Simulation summary

Crystal & Symmetry & System & Functional & Remark & Result \\
\hline
GaInSb₂(110) surface & Pmc2₁ & 11.6 Å film & LDA & - & electron affinity 4.24 eV \\
Si₂Ge₃C₃ & Cm & - & GFN1-xTB (tight binding) & - & elastic Debye temperature 559.0 K \\
MnCs₂Se₂ & Ibam & neutral Mn vacancy (V(Mn)), 30-atom cell & HSE06 & not the ground state & calculated widest gap near the Fermi level 2.204 eV; calculated gap between filled and empty levels 0.401 eV; net spin moment of the cell 23 μB; largest spin moment on one atom 4.459 μB \\
InBiO2 & P63/mmc & (10-10) surface, 5.8 Å film & PET-OMat-S (machine-learned potential) & - & surface energy 0.48 J/m² \\
Ru₄Y₃Sb & C2/m & - & PBEsol & - & density of states within about 0.4 eV of the Fermi level 0.592 states/eV per atom \\
Sr₂GeO₄ (strontium orthogermanate) & Fddd & (010) facet, 13.0 Å film & optB86b-vdW & - & electron affinity 2.85 eV \\
Cu₂AgMg(100) surface & I4̄m2 & 7.7 Å film & HSE06 & doubtful & density of states within about 0.2 eV of the Fermi level 0.267 states/eV per atom \\
AuLaO₃ & P2₁/m & - & PBEsol & - & bulk modulus 106 GPa \\
InAlSc₄N₆ & Cmmm & - & PET-OMat-S+D3(BJ) (machine-learned potential) & - & elastic Debye temperature 784.6 K \\
Ti₂CaO₄ & Cmcm & Lu-on-Ca substitution (Lu(Ca)), 1 in 6 & r²SCAN & - & lattice constant a 3.082 Å; lattice constant b 9.676 Å; lattice constant c 10.03 Å; mean distance from the doped site to its 6 nearest neighbours 2.273 Å; change in volume per atom -0.022 % \\
Al₄PdRu₃ & Pmmm & neutral Ru on the Al site (Ru(Al)) (next to 6 Al and 8 Ru), 32-atom cell, from the pure elements & HSE06 & doubtful: it includes the strain energy of another functional's geometry & formation energy 3.10 eV \\
CrTi₂(101) surface & I4/mmm & 11.6 Å film & HSE06 & - & work function 3.50 eV \\